DFT results

| Compound | Space group | Functional | Computed lowest vertical gap relative to Eg at the mTASK level [eV] |
|---|---|---|---|
| Sr2Be2SbAs3 | Imm2 | mTASK | 0.03 |
| calcium oxide | - | mTASK | 0.37 |